First-principles data

compound; symmetry; system; theory; result
Ca2TiCrO6; P4/mmm; -; DFT-PBEsol; V/N 11 Å^3/atom
Sr2ZrPbS6; P-3m1; at 4.5 GPa; DFT-PBEsol; V/N 22 Å^3/atom
ordered Ga0.5Al0.5As; P3m1; -; MACE-MPA-0 (machine-learned potential); B_0 75 GPa
LiZr2S4; C2/m; -2.4% biaxial strain in the (100) plane; PET-OMat-S (machine-learned potential); "ΔE vs. the undeformed cell 11.98 meV/atom; direction-averaged in-plane stress σ_ip (positive for tension) -3.991 GPa"